{"compound": "amorphous InGaZnO4", "system": "In atom (with a share of the trapped electrons; neighbours O at 2.05, 2.22, 2.31, 2.32 and 2.47 Å; nearest metal In at 2.84 Å; 2.14 Å from the defect) at an O vacancy (charge 0; the missing O was bonded to 3 In and 1 Zn; nearest metals In at 1.3 Å, In at 2.1 Å, Zn at 2.2 Å, In at 2.9 Å and Ga at 3.0 Å)", "method": "LAK ΔSCF on r2SCAN geometries", "remark": "not checked against measurements; a learned potential made the glass", "ΔBE(In 3d) relative to the In mean in the defect-free film [eV]": -0.26}
{"compound": "Ca and Ti co-doped wurtzite Al₀.₆₇Sc₀.₃₃N (2.08% and 2.08% of cation sites, respectively)", "system": "0 GPa, Al₃₀Sc₁₆TiCaN₄₈ quasirandom supercell, single configuration", "method": "r2SCAN+rVV10", "ECN(Ti)": 4.0, "d_mean(Ti), bond length [Å]": 1.947, "ECN(N)": 3.8, "d_mean(N), bond length [Å]": 1.951}
{"compound": "rutile GeO2", "space_group": "P42/mnm", "system": "Cl on O's site, in the growth that favours it most, with chemical potentials relative to the elements of -1.37 eV for Cl and -2.73 eV for O", "method": "r2SCAN with HSE06 band edges + a hydrogenic model with r2SCAN's band mass", "remark": "not converged with the cell's size; not checked against measurements", "defect formation energy at the valence band maximum (q = 0) [eV]": 4.69}
{"compound": "Pca2₁ HfO₂ with Lu on 3.12% and Ta on 3.12% of the cation sites", "system": "0 GPa, Hf₃₀LuTaO₆₄ quasirandom supercell, single configuration", "method": "r²SCAN", "remark": "not checked against measurements", "lattice parameter a [Å]": 5.250, "b-axis lattice parameter [Å]": 5.032, "c-axis lattice parameter [Å]": 5.062}
{"compound": "bare Cu(111) surface", "system": "reaction SiMe2(tBu)(NMe2) → C8H20NSi* + H* (by C-H scission; SiMe2(tBu)(NMe2) = (tert-butyl)(dimethylamino)dimethylsilane), 0.88 nm² surface unit cell", "method": "optB88-vdW//r2SCAN+rVV10", "remark": "r2SCAN+rVV10 missed its lab check on barriers", "transition-state energy relative to the adsorbed state [eV]": 0.99, "TS energy relative to separated reactants [eV]": 0.12}
{"compound": "reaction in which H₂O₂ in water oxidizes the gallium–arsenic bond of the GaAs model cluster Ga(OH)₂(H₂O)-AsH₂", "system": "oxidation via a stepwise pathway, no additional explicit solvent water, etchant at 1 M", "method": "LC-ωPBE-D3(BJ)/SMD//B3LYP-D4", "remark": "this method missed its lab check; B3LYP-D4 and ωB97M-V disagree, so the saddle may be misplaced; the metal has fewer neighbors than in many solids, so may react far more easily than its film; the metal may hold too few waters; ωB97M-V's barriers on metals are below measured ones", "ΔG‡(25 °C, largest rise from reactants or any earlier minimum) [kJ mol⁻¹]": 145.8, "log₁₀(k_TST/s⁻¹) per bond (25 °C, [etchant] = 1 M)": -12.8}
{"compound": "TiN", "space_group": "Fm3̄m", "system": "sheared along [11̄0] on (110), cell otherwise free to relax", "method": "PBEsol", "remark": "not checked against measurements; in r2SCAN an instability sets in before the peak", "engineering shear strain γm corresponding to the stress maximum [%]": 21}
{"compound": "SiHMe3 adsorbed on amorphous Si3N4 with 4.3 NH2 and 4.3 NH per nm²", "system": "molecular adsorption, coverage 0.86 nm⁻²", "method": "r2SCAN+rVV10", "remark": "one small patch, and a learned potential made the glass; the surface is metastable, as it has a lower form; at best metastable, as a reacted form is lower in r2SCAN+rVV10", "slab deformation energy [eV]": 0.01, "deformation energy of the adsorbate [eV]": 0.01, "interaction energy between the deformed adsorbate and the deformed surface [eV]": -0.48, "non-local dispersion part of the adsorption energy [eV]": -0.31}